Simulation summary

At the DFT (r2SCAN) level, CaCoIrSi2 (I-4m2) shows an ωp (E ∥ a) of 3.9 eV and a ħω_p,c of 5.0 eV. According to DFT (r2SCAN), LaY3O6 (C2) has an E above hull of 22 meV per atom, a cohesive energy of 7.14 eV atom⁻¹ and a ρ of 5.28 g/cm^3.